| compound | system | functional | remark | reacting Ni-O bond length in reactant 1 [angstrom] | BO_Mayer(Ni–O) of the reacting bond in reactant 1 | Hirshfeld charge q_Ni in reactant 1 [e] |
|---|---|---|---|---|---|---|
| the gas-phase ligand exchange Ni(acac)2 + SiH3N(CH3)2 → Ni(N(CH3)2)(acac) + SiH3OC(CH3)(CHC(CH3)(O)) | acac: acetylacetonate | ωB97X-D3(BJ) | a ground state's spin is unsure | 1.93 | 1.03 | 0.42 |